Ti3Ir2Ge3 [P-62m] was studied in r²SCAN, where its density of electronic states g(E) within roughly 0.2 eV on either side of the Fermi level equals 0.690 states/eV per atom.
Within GGA-PBEsol, Fr2WOCl5 [I4mm, tetragonal] (remark: without LO-TO splitting) is found to have a top zone-centre optical mode of 949 1/cm.
The (001) surface of Mg2Y6C [C2/m] (11.4 Å film) was studied in GGA-PBEsol, where its density of electronic states g(E) within roughly 0.2 eV on either side of the Fermi level equals 1.638 states/eV per atom.
Within HISS, Sr2Cu(010) [Pnma, orthorhombic] (4.3 Å film) is found to have a density of electronic states g(E) within roughly 0.2 eV on either side of the Fermi level of 0.651 states/eV per atom.
A neutral vacant Ge site in La2RhAl4Ge2 [C2/m, monoclinic] (36-atom cell) was studied in HSE, where its density of electronic states g(E) within roughly 0.4 eV on either side of the Fermi level equals 0.354 states/eV per atom.
A two-dimensional crystal of SrMgBiI [R-3m, rhombohedral] (1 layer) was studied in DFT-LDA, where its CBM depth below vacuum equals 3.86 eV.
Within TM, a neutral O vacancy in PuO2 [Fm-3m] (24-atom cell) is found to have a total spin magnetic moment of the cell of 34 μ_B and a highest spin moment of any atom of 4.356 μ_B.
A Pb dopant on an Al site (site 1 of 2) in InGa5Al2As8 [R3m, rhombohedral] (1 in 6) was studied in DFT-LDA (remark: doubtful), where its total spin magnetic moment of the cell equals 0.369 μ_B and its highest spin moment of any atom equals 0.078 μ_B.
The (100) surface of Ni5Ge [C2/m] (14.7 Å film) was studied in r²SCAN, where its magnetic moment per atom equals 0.37 μ_B/atom.
Within r²SCAN, KNa2YBr6 [R3] is found to have a cell volume per atom of 33.0 Å3/atom.
The (110) surface of MoGaO4 [I41md] (6.9 Å film) was studied in HSE03, where its magnetic moment per atom equals 0.17 μ_B/atom.
Within r2SCAN+rVV10, Mo3SnS6Se2 [P3m1] is found to have a lattice parameter a of 3.311 angstrom and a length of lattice vector c of 24.97 angstrom.